DFT results

compound & space group & theory & density of states within about 0.2 eV of the Fermi energy [states/eV per atom] \\
\hline
dhcp palladium & P6$_{3}$/mmc, hexagonal & WC+SOC & 2.103 \\